Simulation summary

[ωB97M-V/SMD//B3LYP-D4 with no outer waters] [Ni(NH3)6]3+ in water, octahedral, one unpaired electron: Ni partial atomic charge (IAO) = 1.44 e, mean charge on an ammine (NH3) ligand from intrinsic atomic orbital analysis = 0.26 e, IAO charge on the most positive H = 0.360 e, spin population ρs(Ni) = 0.82